DFT results

compound & symmetry & method & states at the Fermi level [per eV per atom] \\
\hline
PdCuIn4 & P4/mmm & r2SCAN & 0.34 \\
Pu2C3-type dilanthanum tricarbide & - & r2SCAN & 0.46 \\
FePd5S & P4/mmm & r2SCAN & 0.47 \\
CaNi₂Sn & P6₃/mmc & r2SCAN & 0.53 \\
Ca2Pt & Fm-3m & r2SCAN & 0.22 \\
Na3FeSn3S8 & R-3m & r2SCAN & 0.20 \\
Ca₅Hg₃ & I4/mcm & r2SCAN & 0.80 \\
Y5Mo2C7 & Cmmm & r2SCAN & 0.24 \\
Ti₂Pt₃Cu₂ & C2/m & r2SCAN & 0.49 \\
Hf2Pd3Au4 & C2/m & r2SCAN & 0.29 \\
NiInGe & F-43m & r2SCAN & 0.35 \\
Y₂Co₃CuGe₄ & P-4m2 & r2SCAN & 0.52 \\
A15 triniobium aluminide & Pm-3n & r2SCAN & 1.65 \\
BaGa & R-3m & r2SCAN+rVV10 & 0.31 \\
Y₂TaRu₅B₂ & P4/mbm & r2SCAN & 0.56 \\
SrAuZn2In & I4mm & r2SCAN & 0.48 \\
Ge₅AsTe₄ & I4/mmm & r2SCAN+rVV10 & 0.41 \\
Ca₃Rh₃Ge₈ & C2/m & r2SCAN & 0.37 \\
LaScRuGe₂ & I-4m2 & r2SCAN & 0.56 \\
Mg₂IrCu₃ & R-3m & r2SCAN & 0.42 \\
PdAu₂Zn₇ & P3m1 & r2SCAN & 0.28 \\
TaIr₃Ga₂ & P4/mmm & r2SCAN & 0.27 \\
BaCuSn₂Se₄ & Cmcm & r2SCAN+rVV10 & 0.30 \\
Zr2MoPd & P4/mmm & r2SCAN & 0.61 \\
Ta6GaAl & R-3 & r2SCAN & 1.02 \\
Ag₂TeSe₂ & C2/m & r2SCAN+rVV10 & 0.21 \\
IrAg₂Zn₅ & I4/mmm & r2SCAN & 0.26 \\
La₃ScAs₅ & P6₃/mcm & r2SCAN & 0.26 \\
ScNb₅ & Cmmm & r2SCAN & 1.22 \\
Nb₁₀Ge₆C & P-31m & r2SCAN & 0.54 \\
ScRh₃ & I4/mmm & r2SCAN & 0.71 \\
UNiC₂ & P4/nmm & r2SCAN & 0.28 \\